First-principles data

With HSE06 on r2SCAN+rVV10 geometries, we obtain for a substrate-free HfO₂ film with a thickness of 8 cation layers, cut parallel to the (101) plane of the polar Pca21 crystal (polar c axis, -3% in-plane biaxial strain, 1 OH⁻ on the P+ face and 1 H⁺ on the P− face per 34 Å²) (remark: not checked against measurements; sensitive to the arrangement of H; the k-mesh can miss a band edge) an ionisation energy of the positively polarised face of 6.88 eV, an ionisation energy I of the surface with negative bound charge of 6.72 eV, a P+ surface electron affinity of 1.55 eV, an EA (negative polar face) of 1.39 eV and a calculated band gap Eg (counting any surface states) of 5.33 eV.

With r2SCAN+rVV10, we obtain for a free-standing (100) film of 6 cation layers cut from polar orthorhombic (Pca21) ZrO2 (polar axis c, at +1.5% biaxial strain, bare) (remark: not checked against measurements; it may have no barrier to the lower form; only metastable; the k-mesh can miss a band edge) a VBM depth below the mean vacuum level of the two faces of 7.42 eV, an Eea averaged over the two sides of 3.51 eV and a calculated band gap Eg (counting any surface states) of 3.91 eV.

With r2SCAN+rVV10, we obtain for a T-phase (P42/nmc) Hf₀.₅Zr₀.₅O₂ (101) film with 5 layers of metal ions and vacuum on both sides (2 H₂O adsorbed on each side of the slab per 45 Å² cell, Hf and Zr on alternating planes, indexed to a 3.6 × 3.6 × 5.2 Å bulk cell) (remark: the same calculation in HSE06 missed its lab check; it may have no barrier to the lower form; sensitive to the arrangement of H; only metastable; the k-mesh can miss a band edge) an ionisation energy from the bulk band edge (face with the higher vacuum level) of 7.29 eV and an IP (bulk VBM, lower-vacuum-level side) of 6.87 eV.